DFT results

layered h-GaN (constrained to planar sheets), epitaxially strained to the (0001) plane of the wurtzite phase at +1% biaxial strain; r²SCAN (remark: not checked against measurements); relative energy with respect to the wurtzite film: 530.5 meV per formula unit
aqueous cleavage of the B-O bond of [B(OH)F2-OSiH3]⁻ (a cluster model of borosilicate glass) by water, 3 further explicit waters, in pure water, dissociative path; r2SCAN-D4/SMD//B3LYP-D4 (remark: this method missed its lab check); G_rel of the reactant complex (RC) at 25 °C, with the infinitely separated reactants set to zero: 8.8 kJ/mol; Gibbs energy of the reaction intermediate referenced to the infinitely separated reactants (after bond scission, with no group in its place, 25 °C): 73.5 kJ/mol; Gibbs free energy of the product complex relative to the separated reactants at 25 °C: 19.7 kJ/mol
Te-doped polar orthorhombic ZrO2 (Pca2₁) with Te on 3.12% of cation sites, σ = 0, single SQS configuration, Zr31TeO64; LDA; mean static k value at fixed strain: 25.3; static dielectric constant along the long a axis at fixed strain: 22.5; strain-clamped static dielectric constant εbb: 27.6; clamped static relative permittivity along the polar axis c: 25.6
IGZO (P2/m), (Ga_{Zn} + v_{Zn}) complex, Ga and Zn ordered in rows, charge 0, spin 1/2, about Cs symmetry, nucleus: Ga with 5 O at 1.88 to 2.05 Å, part of the defect, 4.85 Å from the atom with the most spin; DD-PBE0 on HSE06 geometries (remark: this charge is never the stable one); nuclear quadrupole coupling constant (NQCC) of gallium-69: -9.80 MHz; net spin within the atom's Voronoi cell: 0.000 electrons
amorphous oxide with a metal composition of In:Ga:Zn = 5:1:3, Ga atom (neighbours O at 1.77, 1.86, 1.87 and 1.88 Å; nearest metal Zn at 3.03 Å), pristine, quenched model 2; r²SCAN (remark: not checked against measurements; a learned potential made the glass); initial-state contribution to the Ga 1s binding energy shift from the average over Ga atoms in the defect-free film: 0.01 eV
Ru(0001), with a quarter layer of O in hcp hollows (2×2), after adsorbing 15.9 F per nm², reaction HF(g) → F(surface) + 1/2 H2(g), 1.01 nm² cell; r2SCAN+rVV10 (remark: this method missed its lab check; a rebuilt layer, which a real surface needn't reach); integral reaction energy at this coverage, averaged from zero coverage: 0.20 eV
the reaction SiHF3* → SiHF2* + F* on W(110); rev-vdW-DF2 (remark: it probably has a faster way to split; the saddle is mainly another motion than the bond's breaking); Si-F bond length in the transition state (breaking bond): 1.64 Å; transition-state imaginary-mode wavenumber with immobile slab atoms, sign dropped: 106 1/cm; Q_ads^TS (Bader, net): -0.35 e; ZPE difference between transition state and initial state: -0.03 eV
amorphous Ga-Zn oxide (Ga:Zn = 1:5), O vacancy holding one H (charge 0; as H on metal; the missing O was bonded to 1 Ga and 3 Zn; nearest metals Ga at 1.6 Å, Zn at 2.0 Å, Zn at 2.1 Å, Zn at 2.8 Å and Ga at 3.2 Å); LAK on r2SCAN geometries (remark: not checked against measurements; a learned potential made the glass; this form is never the stable one in HSE06); root-mean-square width of the entire electron spin resonance spectrum arising from indium, gallium and hydrogen hyperfine interactions: 48.3 mT; square root of the second central moment of the full EPR spectrum due to In, Ga and H hyperfine interactions without the nucleus contributing most: 3.8 mT; fractional spin participation ratio in a supercell of approximately 150 atoms: 0.054
gas-phase reaction Ta(nPr)Cl4 → TaHCl4 + propene; transition-state theory on ωB97M(2)//PBE0-D3(BJ) (remark: not checked against measurements; the saddle lies below the separated products); decadic logarithm of k∞ in s⁻¹ at a temperature of 200 °C: 3.0; decadic logarithm of k∞ in s⁻¹ at a temperature of 300 °C: 4.9; decadic logarithm of k∞ in s⁻¹ at a temperature of 400 °C: 6.2
substrate-free HfO2 film with a thickness of 2 cation layers, cut parallel to the (001) plane of the polar Pca21 crystal, polar axis [001], substitutions of 2 F for one O, 2 per side per 26 Å², surfaces named by the polarization before relaxation; HSE06 on r2SCAN+rVV10 geometries (remark: not checked against measurements; the film left that phase as it relaxed, and what it became depends on the search); surface excess energy per unit area, averaged over the top and bottom surfaces and referenced to the crystal and free HF and H2O at 0 K: -1.461 J/m²; energy with respect to the bulk monoclinic (P21/c) phase and isolated HF and H2O molecules at 0 K: -1122.5 meV per cation; vacuum level difference between the polar faces (positive minus negative): 0.00 eV
c-silicon, (Al_{Si} + Sb_{Si}) complex, charge 0, atom: Al with 3 Si at 2.40 Å and 1 Sb at 2.61 Å, part of the defect; HSE06 ΔSCF on r2SCAN geometries (remark: such values missed their lab check, which had only other elements; one k-point can split like atoms by about 0.3 eV); Al 2p XPS chemical shift vs. Al on the Si site (q = -1): 0.66 eV
Mo(NH2)F6(ad) → Mo(HF)(NH)F5(ad) step on the Mo/N termination of β-Mo2N(001); harmonic transition-state theory on RPBE//rev-vdW-DF2 (remark: a bond is so stretched that an adsorbate may be little more than its pieces; only an estimate, as no saddle converged); log10(k_rev/s⁻¹) at 300 °C: 6.6
adsorbate-free Mo(110), C atom (bonded to 3 H and N; one of 6 alike) of intact adsorbed HfCp(NMe2)3, surface concentration Γ = 0.89 nm⁻²; RPBE ΔSCF on r2SCAN+rVV10 geometries (remark: its lab check passed, but had no case like this); carbon 1s electron binding energy below the Fermi level after calibration against a single experimental peak: 285.60 eV
shorted metal-ferroelectric-metal structure of Pca2_1 Hf0.5Zr0.5O2(111) with Ru(0001) as top and bottom electrodes, 6 cation planes thick, ordered alloy, hcp Ru strained to fit the film, abrupt single-domain model, polarization counted from cubic fluorite, with W in place of all the outermost cations and 1 O added for each outermost cation at its top interface, polarized toward the top interface; r2SCAN+rVV10 (remark: not checked against measurements; the film became distorted at an interface); electric field across the film thickness (negative when opposing the polarisation): -2.7 MV/cm
thermal ALD of IrAl on Al/Ir-terminated IrAl(110) from IrCp(CO)2, then Al(CH3CH(CH2)CH3)3, doses: 10 Pa for 2 s then 100 Pa for 10 s, with 5 s purges; a mean-field microkinetic model on r2SCAN+rVV10//rev-vdW-DF2 (worse than guessing on published processes) (remark: this model missed its lab check; the model has no sink for the precursor's carbon, so any that stays limits growth; no growth of IrAl, with solid C favoured; that may be false, as this functional puts deposition too far uphill); net areal density of Al atoms added per cycle at 100 °C: 0.00 atoms/nm²; net areal density of Ir atoms added per cycle at 100 °C: 0.00 atoms/nm²; net areal density of Al atoms added per cycle at 300 °C: 0.00 atoms/nm²; net areal density of Ir atoms added per cycle at 300 °C: 0.00 atoms/nm²; net areal density of Al atoms added per cycle at 400 °C: 0.00 atoms/nm²; net areal density of Ir atoms added per cycle at 400 °C: 0.00 atoms/nm²
an O vacancy with added N near the interface of amorphous Al2O3 on amorphous InGaZnO4, 2.5 Å into the amorphous InGaZnO4 from interface 2; HSE06 (remark: one site in one model; this method missed its lab check); isotropic N-14 hyperfine coupling constant of the atom with the largest spin density, charge state +3: 18.0 MHz
second intermediate in the aqueous cleavage of the Si-O bond of Si(OSiH3)(OH)2-OSiH3 (a cluster model of SiO2) by water (helped by H2PO4⁻), 3 further explicit waters, etchant at 1 mol/L, associative path; at this point: adduct; ωB97M-V/SMD//B3LYP-D4; Si-O Wiberg bond order (bond to the leaving group): 0.53; intrinsic atomic orbital partial charge on the central silicon atom: 1.86 e; leaving O atom charge (IAO): -1.01 e
the gas-phase dissociative electron attachment e⁻ + CH2=CHCN → CHCHCN + H⁻, parent molecule: acrylonitrile; r2SCAN-D4//ωB97X-D3(BJ) (remark: not checked against measurements); thermochemical threshold at 0 K: 3.93 eV
e + WF3(OH) → F + WF2(OH)+ + 2e (dissociative ionization, gas phase); ωB97M-V//ωB97X-D3(BJ) (remark: not checked against measurements; a ground state's spin is unsure; spin-contaminated); thermochemical threshold at 0 K: 13.14 eV
O atom elimination from TeOF2 upon gas-phase electron capture to leave the TeF2⁻ anion; B2GP-PLYP-D3(BJ)//ωB97X-D3(BJ) (remark: not checked against measurements); thermochemical threshold at 0 K: 2.06 eV
AlH(CH3)2Cl(ads) → AlH(CH3)2(ads) + Cl(ads) on CoAl(110) with mixed Al/Co termination; rev-vdW-DF2 (remark: this method puts whole depositions too far uphill); reaction energy with each species adsorbed separately: -0.55 eV
B–O bond scission by H3PO4(aq) in the B(OH)F-OSi(OH)3 cluster model of borosilicate glass, associative attack at 1 molar etchant, with 3 more water molecules included explicitly; PBE0-D3(BJ)/SMD//B3LYP-D4 (remark: this method missed its lab check; in ωB97M-V/SMD it lies below a neighboring minimum, so is no barrier from that side); ΔG_TS1 vs. isolated reactants (B–O bond making plus 2 H transfers, T = 25 °C): 24.6 kJ/mol
hydrolytic Si–O bond scission of Si(CH3)3-OSi(CH3)3 by H3O⁺ in aqueous acid, 1 M etchant, +3 explicit H2O, direct reaction, no adduct formed; ωB97M-V/C-PCM//B3LYP-D4 (remark: this method missed its lab check; probably too high, as the hydronium must stay beside the bond); G_rel of the reactant complex (RC) at 25 °C, with the infinitely separated reactants set to zero: 38.2 kJ/mol; Gibbs free energy of the product complex relative to the separated reactants at 25 °C: 49.0 kJ/mol
the gas-phase dissociative electron attachment e⁻ + WO(OMe)2 → WO(OMe)⁻ + OCH3; PBE0-D3(BJ)//ωB97X-D3(BJ) (remark: not checked against measurements; a ground state's spin is unsure); thermochemical threshold at 0 K: 3.41 eV
α-cristobalite SiO2(101) with 4.9 Q3 silanols (single Si-OH) per nm², reaction O-MoOCl3* + NH3 → O-MoOCl2(NH2)* + HCl (co-reactant's ligand exchange; following O-H* + MoOCl4 → O-MoOCl3* + HCl; the grafted Mo is bonded to one O of the surface), periodic surface cell, 1.63 nm²; HSE06-D3(BJ)//r2SCAN+rVV10 (remark: r2SCAN+rVV10 missed its lab check on barriers; no saddle was found); activation energy from the adsorbed state: 1.72 eV
borophosphosilicate glass with three B and two P to 14 Si (modelled as Si28B6P4O75), reaction P-O + HF → P-F + H-O of one molecule with one P-O bond, at one 1.56 Å bond picked as typical, with the attacked P bonded to 4 O, and the leaving O to 1 P and 1 Si at an angle of 134° to the bond; r2SCAN+rVV10 (remark: the glass is a bond-switching model; the highest of 2 saddles; the H passes by way of another atom; a higher saddle may lie on the way); ZPE of the transition state minus that of the free gas and the empty glass: -0.01 eV
silicon carbide (P6_3mc), Te_Si at the (0001) double Shockley stacking fault (2SSF) of type (6,2), polytype 4H, Zhdanov indices listed towards the silicon face, defect charge 0, with respect to its h site in the unfaulted crystal; HSE06 on r2SCAN geometries (VASP) (remark: not checked against measurements; the charge may not stay on the guest; a lower structure may be missing); segregation energy E_seg (negative if favorable) in locally cubic stacking, 0.9 Å from the fault center on the anion-face side: -0.394 eV; relative energy of the site with local cubic stacking 1.6 Å from the fault midplane on the cation-face side: -0.365 eV
H-transfer step from adsorbed CH3C(CH)(CH3)NH2 to the Ni(111) surface, CH3C(CH)(CH3)NH2* → CH3C(C)(CH3)NH2* + H*; optB88-vdW//rev-vdW-DF2 (remark: not checked against measurements); reaction energy with each species adsorbed separately: -0.25 eV
reaction (Cp)* → CHCHCHCHCH* on Si-terminated C49-TiSi2(021) (axes a < c < b); RPBE//rev-vdW-DF2; barrier height from the adsorbed reactant to the transition state: 1.16 eV
amorphous oxide with a metal composition of In:Ga:Zn = 2:2:1, O atom (bonded to 1 In and 2 Ga at 1.81 to 2.18 Å), pristine, quenched model 1; LAK on r2SCAN geometries (remark: such values missed their lab check; a learned potential made the glass); ¹⁷O quadrupolar coupling constant C_Q: 5.73 MHz
one Ta atom replacing one Si atom 2.7 Å under the Si-terminated (011) face of IrSi, indices refer to a cell with b < a < c; BEEF-vdW on rescaled rev-vdW-DF2 geometries (remark: the same calculation in rev-vdW-DF2 missed its lab check on pure metals; a whole plane shifted sideways, so it may depend on the slab's size); formation energy of substitutional Ta on the Si site (referenced to the elemental solids): 0.63 eV
V_O with 2 added F near the a-Al2O3/a-In3GaZn2O8 interface, in the amorphous In3GaZn2O8, 2.6 Å away from interface 1; HSE06 (remark: one site in one model); total spin magnetization in charge state 0: 0.00 μ_B